First-principles data

According to DFT (r2SCAN), one Ar atom captured by the Ru monovacancy in Ru2Al3 [No. 139] (9 Al and 5 Ru around the argon atom) has a shortest Ar-Al distance of 2.61 Å, a shortest Ar-Ru distance of 3.12 Å and a distance of Ar from the nearest ideal Ru site (a vacated one) of 0.44 Å.